formula & symmetry & system & method & remark & result & observed \\
\hline
C54 TiSi₂ & #70 & (010) in-plane biaxial strain of -1% & PBEsol & - & calculated bandgap 0.00 eV & unstrained TiSi2 (face-centred orthorhombic, Fddd): band gap = 0 eV (a metal, no gap) \\
stannite Cu₂CdSnS₄ & #121 & -1.2% uniaxial deformation along [001] & PBEsol & without LO-TO splitting & highest-frequency Γ mode without LO–TO splitting 340 cm⁻¹ & - \\
trigonal HfSeTe & #156 & at p = 1.5 GPa & r2SCAN+D3(BJ) & - & a-axis length 3.813 angstrom; lattice parameter c 19.05 angstrom; mass density 7.998 g/cm³; ⟨dNN⟩ 2.749 angstrom; shortest Hf nearest-neighbour distance 2.654 angstrom; distance from Hf to its farthest first-shell neighbor 2.866 angstrom & - \\
Cs2BiOF5 & I4mm & - & SevenNet-l3i5 (machine-learned potential) & - & mean atomic volume 24.2 A^3/atom & - \\
orthorhombic CoFeB₂ & #38 & - & WC & - & near-Fermi-level density of states (DOS, window half-width ≈ 0.2 eV) 0.651 states/eV per atom; mean Fermi velocity ⟨vF⟩ 2.071 10⁵ m/s; spin polarization P close to the Fermi level -33.65 %; largest on-site spin moment 0.964 μB & - \\
HfNbN & Pmn21 & - & MACE-MPA-0 (machine-learned potential) & - & Hill shear modulus 103.9 GPa; isotropic Young's modulus in the Voigt–Reuss–Hill (VRH) scheme 269.0 GPa; νH 0.294; longitudinal sound velocity vl (polycrystalline) 5.728 km s⁻¹; polycrystalline transverse sound velocity 3.092 km s⁻¹; Debye characteristic temperature from elastic data 421.0 K & - \\
monoclinic CrCo₂Ni₂ & #12 & - & r2SCAN & doubtful & mass density 8.668 g/cm³; ⟨dNN⟩ 2.465 angstrom; a-axis length 7.778 angstrom; lattice parameter b 3.538 angstrom; lattice parameter c 5.508 angstrom; lattice angle β of the conventional cell 133.4 ° & - \\
tetragonal Pt₅Au & #123 & (001) in-plane biaxial strain of -1.2% & BEEF-vdW & without LO-TO splitting & highest-frequency Γ mode without LO–TO splitting 167 cm⁻¹ & - \\
tetragonal ScAl₂N₃ & #119 & -1.5% uniaxial deformation along [100] & PET-OMat-S (machine-learned potential) & - & direction-averaged lattice contribution to the thermal conductivity at room temperature 94.10 W m-1 K-1; phonon thermal conductivity perpendicular to the c-axis at room temperature 115.4 W m-1 K-1; lattice thermal conductivity (κxx + κyy + κzz)/3 at room temperature with one isotope per element 94.17 W m-1 K-1 & - \\
tetragonal KLiMgSe₂ & #119 & - & LDA & - & mean atomic volume 23.2 A^3/atom & - \\
monoclinic ordered In₀.₂₅Ga₀.₂₅Al₀.₅Sb₀.₅As₀.₅ & #8 & +2.4% uniaxial deformation along [010] & PET-MAD-S 1.6 (machine-learned potential) & without LO-TO splitting & highest-frequency Γ mode without LO–TO splitting 336 cm⁻¹ & - \\
tetragonal YAu₂Mg₂ & #139 & - & PET-MAD-S 1.6 (machine-learned potential) & - & lowest ω_opt(Γ) (< 0 if imaginary) 72.05 cm⁻¹ & - \\
Ga2NP & R3m & +2% uniaxial strain along [1-100] & PET-MAD-S 1.6 (machine-learned potential) & - & mean atomic volume 15.8 A^3/atom & - \\
rhombohedral ordered Mg₀.₅Zn₀.₅O & #166 & sheared by +1.8% between the [0001] and [112̄0] axes & HSE06 & - & calculated bandgap 4.42 eV & Mg0.5Zn0.5O (alloy): band gap = 4.5 eV (film, metastable solid solution) \\
monoclinic ordered Pt₅In₀.₅Ga₀.₅ & #12 & - & r2SCAN & - & near-Fermi-level density of states (DOS, window half-width ≈ 0.4 eV) 0.783 states/eV per atom; largest normal-mode wavenumber at the simulation cell's Brillouin-zone center 198.5 cm⁻¹; ΔH_mix relative to Pt₅In (Cmmm) and Pt₅Ga (Cmmm) 7.391 meV/atom & - \\
monoclinic Ag₂Au₂SnPbO₄ & #5 & - & HSE06 & - & calculated bandgap 1.72 eV & - \\
La2Se3 & P-3m1 & - & PET-MAD-S 1.6 (machine-learned potential) & - & mean atomic volume 30.6 A^3/atom & - \\
tetragonal ordered Sn₀.₂₅Ge₀.₇₅ & #115 & (001) plane strained biaxially by +1%, remaining dimensions unchanged & MN15-L & - & near-Fermi-level density of states (DOS, window half-width ≈ 0.2 eV) 0.021 states/eV per atom & - \\
CdGaSbSe & R3m & -1% biaxial strain in the (0001) plane & r2SCAN0 & - & calculated smallest valence-to-conduction band gap at the same k-point 1.723 eV & - \\
orthorhombic Al₄NP₂Bi & #25 & - & WC & - & calculated bandgap 0.00 eV & - \\
KLaO2 & P63/mmc & - & LDA & doubtful & electron effective mass 0.51 m0 & - \\
Sc2O & P63mc & - & optB86b-vdW & doubtful: it includes the strain energy of another functional's geometry & ΔHf -2.10 eV atom⁻¹ & - \\
Y3GaSe2 & Immm & +1% biaxial strain in the (001) plane & HSE06 & - & calculated bandgap 0.00 eV & - \\
tetragonal AlAsS₄ & #82 & - & LDA & doubtful: it relaxed to a cell whose proportions differ from the given one's by over 8% & ΔHf -0.51 eV atom⁻¹ & - \\